At the GGA-PBEsol level, the (100) surface of YMoN3 in Ama2 (3.7 Å film) shows an ionization energy of 4.37 eV. According to r2SCAN+D3(BJ), UTcC$_2$ in Pnma, #62 has a heat of formation of -0.28 eV atom⁻¹. According to r²SCAN, TiMoN in P4/nmm, #129 has a volume of 11.8 A^3/atom. At the GGA-PBEsol level, BeCd$_4$SSe$_4$ in R3m, #160 shows a hole conductivity effective mass (directional harmonic mean) of 0.238 m0. At the LDA+U level, the (100) surface plane of VBiO$_3$ in Pnma, #62 (5.6 Å thin film) shows a largest local magnetic moment (spin contribution) of 1.573 μB. According to r²SCAN, the (11$\bar{2}$0) surface plane of SrMgAg$_2$Zn$_2$ in P$\bar{3}$m1, #164 (9.0 Å thin film) (remark: doubtful) has a N(E) within ~0.2 eV of E$_F$ of 0.478 states/eV per atom. At the r²SCAN level, a (100) film of W$_2$Pt$_4$Ni$_3$ (thickness ≈ 8 Å, indices referred to the ordered cell, Pd substituted for the outermost Ni) shows a calculated electronic band gap of 0.00 eV. According to r2SCAN+rVV10, P substituting for Si (P$_{\mathrm{Si}}$) in ordered Sn$_{0.125}$Ge$_{0.75}$Si$_{0.125}$ in Pm, #6 (doped with 16.7% phosphorus) has a calculated HOMO-LUMO energy gap ΔE$_{HL}$ of 0.000 eV. At the N12 level, a neutral Te vacancy (site 5 of 6) in TaTe3 in P21/m (32-atom cell) (remark: doubtful) shows a total spin magnetic moment of the cell of 0.001 μB. According to r2SCAN+D3(BJ)-ATM, the (001) surface plane of Sc$_2$InN$_3$ in Cmcm, #63 (4.5 Å thin film) has a surface energy per unit area of 1.32 J/m². According to r2SCAN+rVV10, a neutral Nb vacancy (V$_{\mathrm{Nb}}$) in Nb$_2$Pd$_9$Bi in P4/mmm, #123 (24-atom supercell) has a N(E) within ~0.4 eV of E$_F$ of 0.433 states/eV per atom. According to r2SCAN+rVV10, the (101) surface of Hf4IrAs in P4/mcc (6.3 Å film) has a surface energy per unit area of 2.12 J/m². According to HSE, the (110) surface of Ta5Mo4Co in P4/mmm (4.5 Å film) has a vacuum work function of 4.59 eV. According to GGA-PBEsol, Zr substituting for Hf (Zr$_{\mathrm{Hf}}$) (11-fold site) in Hf$_3$NbAl$_2$ in P$\bar{3}$m1, #164 (1 out of 18) has a N(E) within ~0.4 eV of E$_F$ of 0.787 states/eV per atom. At the HSE level, the (100) surface plane of LaRhPdP$_2$ in P4/nmm, #129 (6.3 Å thin film) shows a calculated electronic band gap of 0.00 eV. At the r²SCAN level, the (11$\bar{2}$0) surface plane of Sc$_2$InSe in P6$_3$/mmc, #194 (7.3 Å thin film) shows a mean NN distance of 2.691 Å, a vertical distance between the film's topmost and bottommost nuclei of 6.079 Å and a shortest interatomic contact of 2.600 Å.